Calculated properties

| Compound | Space group | Case | Theory | Bond length r(N–S) in the defect centre [Å] |
|---|---|---|---|---|
| monoclinic hafnia | P21/c | nitrogen–sulfur defect pair (N_O–S_O), charge +1, at a 3-fold site of O, C1 symmetry | HSE06 at r2SCAN's lattice | 1.712 |